First-principles data

r2SCAN meta-GGA gives Sc3YO6 (P2_1/m, No. 11) (temperature: 300, carriers: electrons, doping: 19) a longitudinal modulus M passed to AMSET of 304 GPa.